Simulation summary

| Crystal | Space group | System | Theory | Remark | Result |
|---|---|---|---|---|---|
| β-VAgO3 | Cm | point defect F(O), site at 0.29 0 0.62, multiplicity 2, Wyckoff letter a | r²SCAN with HSE06 band edges | further charges may be stable | classical barrier for nonradiative hole capture in charge state 0 0.58 eV |
| ilmenite NbLiO3 | - | point defect V(O) | r²SCAN with HSE06 band edges | further charges may be stable | classical barrier for nonradiative hole capture in charge state +1 1.21 eV; emission peak energy for radiative hole capture in charge state +1 2.64 eV |
| AgLaOTe | P4/nmm | vanadium-on-lanthanum substitution | r²SCAN with HSE06 band edges | further charges may be stable | classical NMP barrier (e⁻ capture, initial charge state 0) 0.09 eV |
| thoreaulite (Ta2SnO6) | - | point defect Ta(i) | r²SCAN with HSE06 band edges | - | classical barrier for nonradiative hole capture in charge state +4 0.58 eV |
| SnTiBa2O6 | Fm-3m | point defect Sn(Ba) | r²SCAN with HSE06 band edges | further charges may be stable | classical NMP barrier (e⁻ capture, initial charge state +2) 0.25 eV |
| Ba2Mg(BO3)2 | R-3m | Si on B's site | r²SCAN with HSE06 band edges | - | classical barrier for nonradiative hole capture in charge state 0 0.42 eV |
| Mg3N2 | Ia-3 | vanadium-on-magnesium substitution | r²SCAN with HSE06 band edges | further charges may be stable | classical barrier for nonradiative hole capture in charge state +2 0.15 eV |
| Sr6CaHfB6O18 | R-3 | point defect Nb(Hf) | r²SCAN with HSE06 band edges | further charges may be stable | classical barrier for nonradiative hole capture in charge state 0 1.23 eV |
| TiZrCa2Si2O10 | P-1 | point defect Nb(Ti) | r²SCAN with HSE06 band edges | further charges may be stable | classical barrier for nonradiative hole capture in charge state 0 2.43 eV |
| beta-Mo2HfO8 | C2/c | point defect O(i) | r²SCAN with HSE06 band edges | - | classical NMP barrier (e⁻ capture, initial charge state +2) 0.27 eV |
| ThOSe | P4/nmm | point defect Nb(Th) | r²SCAN with HSE06 band edges | - | classical NMP barrier (e⁻ capture, initial charge state +1) 0.05 eV |
| WZn2O4 | C2/c | point defect W(Zn) | r²SCAN with HSE06 band edges | - | classical NMP barrier (e⁻ capture, initial charge state +1) 0.31 eV; PL band maximum ħω_max for radiative capture of a CBM electron in charge state +1 0.75 eV |